A (11-20) slab of RbCaCO3F (space group P-6m2, #187) (t_film = 7.7 Å) was studied in DFT (PBEsol), where its valence band maximum below the vacuum level equals 5.6 eV.
Within DFT (PBEsol), Mg3CdTe4 (space group Pm-3m) is found to have a volume per atom of 26 Å^3/atom.
Within mBEEF, a (110) slab of VNi2Zn (space group P4/mmm, #123) (t_film = 5.4 Å) is found to have a work function of 4.5 eV.
Ti2TaNb3 (space group P-1) was studied in PET-OMat-S (machine-learned potential), where its lowest zone-center optical phonon frequency (negative if imaginary) equals 75.01 cm⁻¹.
Within DFT (PBEsol), the (10-10) surface of GdPdAl (space group P-62m) (6.2 Å film) is found to have a work function of 2.9 eV.
A neutral Sc vacancy (site 2 of 4) in Y2Sc4InN7 (space group Imm2) (28-atom cell) was studied in SCAN (remark: doubtful: the moment doesn't fit the electron count, so bands are partly filled on this k-mesh), where its total spin moment ms of the cell equals 2.723 μB and its maximum local spin moment equals 0.407 μB.
Within r2SCAN meta-GGA, a neutral In-site vacancy (V(In)) (site 1 of 2) in Ni6In2SnSb (space group Pmm2, #25) (30 atoms per supercell) is found to have a DOS near EF (about ±0.4 eV) of 0.672 states/eV per atom.
An Al substitutional on P (Al(P)) (site 1 of 5) in beryllium diphosphide (BeP2) (space group C2/c, #15) (1 out of 16) was studied in r2SCAN meta-GGA, where its total spin moment ms of the cell equals 0.074 μB and its maximum local spin moment equals 0.011 μB.